First-principles data

| formula | system | functional | remark | work function after adsorption [eV] |
|---|---|---|---|---|
| Ru(0001) slab with an ordered (2×2) overlayer of O adatoms in threefold hcp positions (¼ monolayer) | intact adsorbed SiCl4, adsorbed at an areal density of 0.99/nm² | r²SCAN on r²SCAN+rVV10 geometries | at best metastable, as a reacted form is lower | 4.70 |